crystal	space group	system	method	remark	substitution energy [eV]
manganese diboride	P6/mmm	Al incorporated on the B sublattice, substituted fraction x = 1/16	r²SCAN	doubtful	3.61
PdTe₂O₅	C2/c	Nb incorporated on the Te sublattice, substituted fraction x = 1/8	vdW-DF3-opt1	doubtful: it includes the strain energy of another functional's geometry	-4.79
FeIr₂Pt	I4̄m2	Ru incorporated on the Fe sublattice, substituted fraction x = 1/8	GGA-PBEsol	-	0.35
SrCa₅S₆	C2/m	Se incorporated on the S sublattice (site 1 of 2), substituted fraction x = 1/18	PET-OMat-S (machine-learned potential)	-	0.33
NiAs-type titanium monoselenide	-	Ru incorporated on the Ti sublattice, substituted fraction x = 1/18	AM05	doubtful: it includes the strain energy of another functional's geometry	3.17
InGaS₃	P6₁	Se incorporated on the S sublattice (site 2 of 3), substituted fraction x = 1/18	PET-OMat-S (machine-learned potential)	-	0.14
Y₇RuI₁₂	R3̄	Br incorporated on the I sublattice (site 1 of 2), substituted fraction x = 1/24	GGA-PBEsol	-	-0.48
Bi₂OS₂	Cmme	Sb incorporated on the S sublattice (4-fold site), substituted fraction x = 1/12	PET-OMat-S (machine-learned potential)	doubtful: it includes the strain energy of another functional's geometry	1.70
Sr2Ag4GaSn3	C222	Ba substituting for Sr, 1 in 6	GGA-PBEsol	-	-0.12
Y₃Al₄Ge₂	P31m	Sb incorporated on the Ge sublattice, substituted fraction x = 1/6	vdW-DF2	doubtful: it includes the strain energy of another functional's geometry	0.51
Sc₃In₅	Cmmm	Al incorporated on the In sublattice (site 3 of 3), substituted fraction x = 1/20	HSE	-	0.13
Zr	Fm-3m	Ti substituting for Zr, 1 in 27	r2SCAN+SOC	-	0.26
AgGaTe2	I-42d	Au substituting for Ag, 1 in 8	GGA-PBEsol	-	0.21
GeGa2O4	Ama2	Sn substituting for Ga, 1 in 12	HSE	-	2.76
La₂CoPd₃Ge₄	P4mm	Sr incorporated on the La sublattice (18-fold site), substituted fraction x = 1/8	HSE	-	1.35
Ag₆GaSn	P4/mmm	Pb incorporated on the Ag sublattice (next to 8 Ag and 4 Ga), substituted fraction x = 1/24	GGA-PBEsol	doubtful	0.80
Cu₂B₂S₃Se	C2	Pt incorporated on the Cu sublattice, substituted fraction x = 1/8	HSE	doubtful: it includes the strain energy of another functional's geometry	1.63
Mg₄La₂RhAg	Amm2	Y incorporated on the La sublattice (13-fold site), substituted fraction x = 1/8	r2SCAN+SOC	doubtful: it includes the strain energy of another functional's geometry	0.09
K₂TaRuO₆	Fm3̄m	Mo incorporated on the Ta sublattice, substituted fraction x = 1/4	GGA-PBEsol	not the ground state; doubtful	2.46
β-B₃Si	-	Pd incorporated on the B sublattice (site 2 of 4), substituted fraction x = 1/24	HSE	doubtful: it includes the strain energy of another functional's geometry	4.30
Rb₂PoBr₆	Fm3̄m	Te incorporated on the Po sublattice, substituted fraction x = 1/4	vdW-DF2	doubtful: it includes the strain energy of another functional's geometry	0.58
ScRuPtSn	I4̄m2	Ge incorporated on the Sn sublattice, substituted fraction x = 1/8	TPSS	doubtful: it includes the strain energy of another functional's geometry	0.26
BaAgBi	P6₃/mmc	Ca incorporated on the Ba sublattice, substituted fraction x = 1/8	GAM	-	0.73
Pt5GaBi	P4/mmm	As substituting for Bi, 1 in 4	r²SCAN	-	-0.14